Simulation summary

HgSbAs (P3m1); PET-OMAD-S (machine-learned potential); elastic constant C44: 16.39 GPa; νH: 0.345; longitudinal wave velocity of the polycrystalline aggregate: 2.449 km/s; shear sound speed (polycrystalline): 1.191 km/s; Debye temperature from elastic constants: 136.2 K